{"formula": "Ta4Nb3", "sg": "I4/mmm", "xc": "HSE06", "calculated energy gap [eV]": 0.00}
{"formula": "LaYAuGe", "sg": "Amm2", "xc": "PET-MAD-S 1.6 (machine-learned potential)", "E_f [eV per atom]": -0.94}
{"formula": "Ta6Cd3Ag", "sg": "Amm2", "xc": "PBEsol", "DOS near EF (about ±0.2 eV) [states/eV per atom]": 0.499, "arithmetic mean of the Voigt and Reuss shear moduli [GPa]": 65.76, "modulus of elasticity (Hill average) [GPa]": 170.6, "ν (Hill average)": 0.297, "longitudinal sound velocity vl (polycrystalline) [km s⁻¹]": 4.046, "shear sound speed (polycrystalline) [km s⁻¹]": 2.173}
{"formula": "ZrRhCuSi2", "sg": "I-4m2", "xc": "r2SCAN", "E_f [eV per atom]": -0.79}
{"formula": "CaZr2Pt3", "sg": "P4/mmm", "xc": "AM05", "E_f [eV per atom]": -0.90}
{"formula": "ScZrRuCo", "sg": "F-43m", "case": "cell parameters taken from ScZrRuIr", "xc": "MS-B86bl", "net spin moment [μB/atom]": 0.14}
{"formula": "RbAgBr2", "sg": "R-3m", "xc": "LDA", "calculated energy gap [eV]": 1.94}
{"formula": "Cd5S2Se3", "sg": "R3m", "case": "-1% biaxial strain parallel to (0001)", "xc": "r2SCANh", "calculated minimum direct energy gap [eV]": 1.581}